We ran DD-r2SCAN on the complex formed by a F-for-O substitution and a Mg-for-Si substitution in α-quartz O$_{2}$Si (P3$_{2}$21, No. 154) (net spin 1 μB at charge +2 and 0 μB at charge +1) (remark: it has rearranged away from the named sites; such values missed their lab check) and found that its E$_{rel}$ (q = +2, from the q = +1 geometry) is 1.64 eV, its S$_{HR}$ in charge state +2, from the geometry of charge state +1 is 36, its energy of the effective phonon mode at charge +2, 1D configuration coordinate for the +2/+1 transition is 40 meV, its E$_{rel}$ (q = +1, from the q = +2 geometry) is 1.78 eV, its S$_{HR}$ in charge state +1, from the geometry of charge state +2 is 33 and its energy of the effective phonon mode at charge +1, 1D configuration coordinate for the +2/+1 transition is 47 meV.

When a C-for-Al substitution in alpha-Al$_{2}$O$_{3}$ (R$\bar{3}$c, No. 167) (net spin 1 μB at charge 0 and 0 μB at charge -1) is calculated with r2SCAN (remark: it has rearranged away from the named sites; such values missed their lab check), the E$_{rel}$ (q = 0, from the q = -1 geometry) is 2.68 eV, the S$_{HR}$ in charge state 0, from the geometry of charge state -1 is 47, the energy of the effective phonon mode at charge 0, 1D configuration coordinate for the 0/-1 transition is 53 meV, the E$_{rel}$ (q = -1, from the q = 0 geometry) is 2.65 eV, the S$_{HR}$ in charge state -1, from the geometry of charge state 0 is 36 and the energy of the effective phonon mode at charge -1, 1D configuration coordinate for the 0/-1 transition is 70 meV.

When the complex formed by Bi at a substitutional site and Sb at a substitutional site in c-Si (net spin 1 μB at charge +1 and 0 μB at charge 0) is calculated with HISS (remark: it has rearranged away from the named sites; the pair isn't bound at some charges; such values missed their lab check), the E$_{rel}$ (q = +1, from the q = 0 geometry) is 0.48 eV.

We ran DD-r2SCAN on the complex formed by a Mg-for-Si substitution and a C interstitial in 4H-CSi (on the quasi-cubic site of Si, net spin 1 μB at charge -1 and 0 μB at charge -2) (remark: such values missed their lab check) and found that its E$_{rel}$ (q = -1, from the q = -2 geometry) is 0.52 eV, its S$_{HR}$ in charge state -1, from the geometry of charge state -2 is 6.9, its energy of the effective phonon mode at charge -1, 1D configuration coordinate for the -1/-2 transition is 70 meV, its E$_{rel}$ (q = -2, from the q = -1 geometry) is 0.52 eV, its S$_{HR}$ in charge state -2, from the geometry of charge state -1 is 6.8 and its energy of the effective phonon mode at charge -2, 1D configuration coordinate for the -1/-2 transition is 72 meV.